DFT results

1. gas-phase ligand exchange SiH(N(CH3)2)3 + Al(CH3)3 → SiH(CH3)(N(CH3)2)2 + Al(N(CH3)2)(CH3)2: ωB97X-D3(BJ) length of the newly formed Si–C bond in the first product 1.87 Å, MBO of the newly formed Si–C bond in product 1 1.13, Si Hirshfeld charge (first product) 0.40 e, interatomic distance R(Al-N) of the newly created bond in the second product 1.78 Å, BO_Mayer(Al–N) of the new bond in product 2 1.14, Hirshfeld charge at the Al center of the second product 0.57 e
2. gas-phase reaction MoH2Cp2 + Si(NH2)(OSiH3)3 → MoH2(NH2)Cp + Si(OSiH3)3(cyclo[CHCHCHCHCH]), second reactant: a molecular model of an amino group on oxide; surface modeled: silicon oxynitride: ωB97X-D3(BJ) interatomic distance R(Si-C) of the newly created bond in the second product 1.87 Å, BO_Mayer(Si–C) of the new bond in product 2 0.98, Hirshfeld charge of the reaction-site Si atom in the second product 0.56 e
3. product complex of the gas-phase ligand exchange Ir(CH2CHCH2)(CO)3 + SiH3N(CH3)2 → Ir(N(CH3)2)(CO)3 + SiH3CH2CHCH2, spin multiplicity 1: ωB97X-D3(BJ) separation of the silicon and carbon atoms between which the reaction forms a bond 1.89 Å, Si-C Mayer bond order (bond formed by the reaction) 1.02
4. the reactant complex of the gas-phase ligand exchange Al(CH3CH(CH3)O)(CH3)2 + SiCl(CH3)3 → Al(CH3CH(CH3)O)(CH3)Cl + Si(CH3)4, singlet: ωB97X-D3(BJ) separation of the silicon and carbon atoms between which the reaction forms a bond 3.94 Å, Si-C Mayer bond order (bond formed by the reaction) 0.00
5. transition state of the gas-phase ligand exchange Ni(CH2CHCH2)Cp + SiF4 → NiCpF + SiF3CH2CHCH2, triplet channel, reaction step 1 of 2: ωB97X-D3(BJ) separation of the silicon and carbon atoms between which the reaction forms a bond 2.46 Å, Si-C Mayer bond order (bond formed by the reaction) 0.42